According to PET-OMat-S (machine-learned potential), Hg4Se3S in P-43m has a HgSe–HgS mixing energy (F-43m endmembers as reference) of 3.309 meV atom⁻¹.